Calculated properties

At the optB88-vdW level, a (1 1 0) slab of Sb2 Sn1 Zn1 [#122] (t_film = 4.4 Å) shows an ionization energy of 4.83 eV.
According to PBEsol+D3(BJ), a 2D sheet of Al3 In3 S2 Se4 (remark: doubtful) has an ionization energy of 6.10 eV.
According to GGA-PBE, a (11-20) slab of ordered Sn0.25Si0.75 [#156] (6.1 Å thick hydrogen-passivated film) has an ionization energy of 5.13 eV.
According to GGA-PBE, a (1 0 0) slab of Ge5 Si1 [#119] (8.1 Å thick hydrogen-passivated film) has an ionization energy of 4.52 eV.
According to r²SCAN, a (1 1 0) slab of zircon-type LaVO4 (t_film = 10.5 Å) has an ionization energy of 7.42 eV.
According to GGA-PBEsol, a (0 1 0) slab of O7 Sc2 Si1 Ti1 [#8] (t_film = 4.3 Å) has an ionization energy of 5.34 eV.
According to GGA-PBE, a (001)-oriented film of Ba2 O4 Sn1 (film thickness ~13 Å) has an ionization energy of 3.62 eV.
According to r²SCAN, a sheet of GeSSe [P2/m] (4 layers) has an ionization energy of 5.92 eV.